First-principles data

Crystal & Case & Method & Remark & Calculated energy band gap [eV] \\
\hline
rutile TiO2 with 1 Ca for Ti and 1 O vacancy in 12 formula units & lowest arrangement found, stress-free, space group Pm & DD-PBE0 on r²SCAN+rVV10 geometries & not checked against measurements; the rutile cell is partly reconstructed; the rutile cell can't hold a distortion that may lower it & 3.40 \\